Calculated properties

Crystal, Case, Functional, Remark, Initial-state In 1s binding energy relative to the average for indium in the defect-free film [eV], Change in the atom's initial-state In 1s binding energy on introducing the defect [eV]
non-crystalline InGaZnO₄, "In atom (bonded to 5 O; to 6 O without the defect; 2.20 Å from the defect) at an O vacancy (charge +2; the missing O was bonded to 1 In and 3 Zn; nearest metals Zn at 2.2 Å, In at 2.2 Å, Zn at 2.4 Å, Zn at 2.5 Å and Zn at 3.3 Å)", r²SCAN, "not checked against measurements; a learned potential made the glass; without the cell's charged background, about 0.2 eV higher per unit of positive charge; with the core hole its sign may differ", 0.19, 0.70